Simulation summary

Crystal; Case; Theory; Mean qB(Ti) [e]; Mean qB(Hf) [e]; Mean qB(Zr) [e]; Mean qB(O) [e]
monoclinic (P21/c) Hf0.5Zr0.5O2 with Ti on 6.25% of the cation sites; clamped to the polar phase's (001) plane at -3% biaxial strain, in its own lowest orientation, one quasi-random Hf15Zr15Ti2O64 cell; r²SCAN+rVV10; 2.35; 2.71; 2.67; -1.33